Calculated properties

AuTlS2 in P4/mbm, Ga replacing Tl (GaTl), sublattice concentration 1/8 by LDA (remark: doubtful: it includes the strain energy of another functional's geometry) → substitutional energy 0.60 eV
In3PAs2 in P21, Mg replacing In (MgIn) (site 2 of 3), sublattice concentration 1/12 by PBEsol+D3 (remark: doubtful: it includes the strain energy of another functional's geometry) → substitutional energy -0.12 eV
TlAsSe3 in P21 by PET-MAD-S 1.6 (machine-learned potential) → volume per atom 30.3 Å3/atom
BaSrCl4(11-20) surface in R-3m, 7.5 Å thin film by PBEsol+D3(BJ) → VBM depth below vacuum 5.93 eV